* HfNb₃Ta₄Ge₄ (Amm2): DFT-PBEsol average volume per atom 17.2 A^3/atom
* Au2TeS (Cmc21): DFT-HSE06 (remark: doubtful: it includes the strain energy of another functional's geometry) enthalpy of formation 0.11 eV/atom
* ordered Cd₀.₂₅Zn₀.₇₅Te₀.₂₅S₀.₂₅Se₀.₅ (Amm2): vdW-DF3-opt1 enthalpy of formation -0.54 eV/atom
* Ti2CSi (P63/mmc): optB86b-vdW computed VBM–CBM gap 0.00 eV
* anti-CdI2-type Ti₂O: LAK average volume per atom 12.5 A^3/atom
* Al3TiRh4 (P4/mmm): BEEF-vdW enthalpy of formation -1.03 eV/atom
* PbHg2Zn2Se5 (I-4m2): DFT-r2SCAN hole effective mass (harmonic mean over directions) 0.845 m0
* Cu₅AgSi (P4/mmm): optB88-vdW density of states within about 0.2 eV of the Fermi energy 0.345 states/eV per atom